When Ti$_3$Zn$_2$Si (P4/mmm) is calculated with AM05 (remark: doubtful: it includes the strain energy of another functional's geometry), the heat of formation is -0.37 eV per atom. When BaScZn (P4/mmm) is calculated with r²SCAN, the heat of formation is 0.03 eV per atom. When SrAg$_2$S$_2$ (P-3m1) is calculated with r²SCAN, the heat of formation is -1.08 eV per atom. When ordered Mo$_3$Sn$_{0.5}$Ge$_{0.5}$ (Pm-3) is calculated with DFT-LDA, the heat of formation is -0.10 eV per atom. We ran GGA-PBEsol on Ca4IrN4Rh2Ru (Fmmm, no. 69) and found that its heat of formation is -0.63 eV per atom. When ZrW$_2$S$_6$ (C2/m) is calculated with optB88-vdW, the heat of formation is -1.15 eV per atom. We ran optB88-vdW on BiSb$_3$STe$_5$ (R3m) and found that its heat of formation is -0.20 eV per atom. When ordered Hg$_{0.25}$Zn$_{0.75}$Se$_{0.5}$Te$_{0.5}$ (P3m1) is calculated with GGA-PBEsol, the heat of formation is -0.39 eV per atom.